Simulation summary

| Compound | Case | Functional | Remark | ΔG of reaction (25 °C) [kJ/mol] |
|---|---|---|---|---|
| aqueous reaction H2O + Zn(OH)(OZn(OH)(H2O)2)(H2O)2 → Zn(OH)2(H2O)2 + Zn(OH)2(H2O)2 | undissociated solutes at 1 mol L⁻¹ in pure water, no explicit solvent molecules | ωB97M-V/C-PCM//B3LYP-D4 | checked against only a few measurements | 75.9 |
| solution-phase reaction SiF2(SiH3)2 + H2O → SiF2(OH)(SiH3) + SiH4 (solvent: water) | undissociated solutes at 1 mol L⁻¹ in pure water, no explicit solvent molecules | PBE0-D3(BJ)/SMD//B3LYP-D4 | checked against only a few measurements | -112.8 |